First-principles data

formula  symmetry  system  functional  remark  surface energy σ [J/m2]
Sc2NbSi2  P4/mbm  (100) surface, 13.7 Å film  r2SCAN+SOC  doubtful: it includes the strain energy of another functional's geometry  2.24
tetragonal AgCuAl(100) slab  I4mm  4.7 Å thick  PBEsol  -  1.48
orthorhombic HgGeSe(100) slab  Pmn2$_1$  11.6 Å thick  HSE06  doubtful: it includes the strain energy of another functional's geometry  0.15
orthorhombic ordered Zr$_{0.5}$Ti$_{0.5}$GeO$_4$(100) slab  Cmm2  9.6 Å thick  PBEsol  -  1.01
orthorhombic RhPd$_5$(100) slab  Cmmm  7.7 Å thick  r2SCAN  -  1.85
tetragonal CuGa$_2$Te$_4$(101) slab  I$\bar{4}$2m  15.5 Å thick  r2SCAN+D4+SOC  doubtful: it includes the strain energy of another functional's geometry  0.54
orthorhombic La$_7$Bi$_3$N$_2$(010) slab  Cmmm  12.7 Å thick  PET-MAD-S 1.6 (machine-learned potential)  -  0.22
rhombohedral RbHS(11$\bar{2}$0) slab  R3m  15.5 Å thick  r2SCAN  -  0.21
Sc2Pd3Al  P-3m1  (10-10) surface, 3.9 Å film  r2SCAN  -  1.54
hexagonal Mg$_3$Y$_3$RhPd$_2$(10$\bar{1}$0) slab  P$\bar{6}$2m  19.0 Å thick  r2SCAN  -  1.17
monoclinic MgAgCl$_3$(110) slab  P2$_1$/m  13.1 Å thick  r2SCAN  doubtful: it includes the strain energy of another functional's geometry  0.23
Ga2PSb  Cm  (010) surface, 10.2 Å film  MACE-MPA-0+D3(BJ) (machine-learned potential)  -  0.74
tetragonal WRuNi$_2$(100) slab  I4/mmm  3.6 Å thick  r2SCAN  -  2.74
Y4ZnAl3  P4/mmm  (110) surface, 5.0 Å film  PET-OMAD-S (machine-learned potential)  -  1.07
tetragonal TaSn$_2$(101) slab  I4/mcm  4.3 Å thick  rVV10  doubtful: it includes the strain energy of another functional's geometry  1.01
cubic Sc$_3$Ga(311) slab  Pm$\bar{3}$m  7.8 Å thick  MS-PBEl  doubtful: it includes the strain energy of another functional's geometry  1.30
monoclinic Bi$_2$SO$_6$(001) slab  C2/c  3.9 Å thick  HSE06  -  0.24
rhombohedral CoPt$_2$Ni(10$\bar{1}$0) slab  R$\bar{3}$m  7.7 Å thick  PBEsol  -  2.31
ThNF  R-3m  (10-10) surface, 3.4 Å film  PET-MAD-S 1.6 (machine-learned potential)  -  1.20
cubic Cs2NaAlF6  Fm-3m  (110) surface, 12.1 Å film  r2SCAN  -  0.42
monoclinic Sn$_5$HgSe$_6$(010) slab  C2/m  12.5 Å thick  PET-OMat-S (machine-learned potential)  -  0.17
tetragonal Ba$_2$MgS$_2$I$_2$(100) slab  I4/mmm  12.4 Å thick  TM  doubtful: it includes the strain energy of another functional's geometry  0.53
monoclinic Pt$_3$AgCu$_8$(001) slab  C2/m  12.8 Å thick  HSE06  doubtful: it includes the strain energy of another functional's geometry  1.42
V2Pd5  C2/c  (001) surface, 10.5 Å film  HISS  doubtful: it includes the strain energy of another functional's geometry  1.54
monoclinic MgAgF$_4$(001) slab  P2$_1$/c  10.8 Å thick  HSE06  doubtful: it includes the strain energy of another functional's geometry  0.45
monoclinic Ga$_2$Ge$_2$O$_7$(010) slab  C2/m  4.3 Å thick  PBEsol  -  1.15
tetragonal YAgSe$_2$(100) slab  P$\bar{4}$2$_1$m  16.6 Å thick  HSE06  -  0.48
tetragonal NiAu$_4$Cu$_5$(110) slab  P4/mmm  4.1 Å thick  AM05  doubtful: it includes the strain energy of another functional's geometry  1.76
tetragonal MgTiAu$_4$(101) slab  P4/mmm  12.7 Å thick  HSE12  doubtful: it includes the strain energy of another functional's geometry  1.56
orthorhombic MgCd$_2$SSe$_2$(010) slab  Cmc2$_1$  10.9 Å thick  r2SCAN  -  0.43
tetragonal Sc$_4$SbTe$_3$(100) slab  I4/mmm  8.7 Å thick  r2SCAN  -  0.42
tetragonal Ti$_4$IrRh(110) slab  P4/mmm  8.6 Å thick  r2SCAN  -  2.28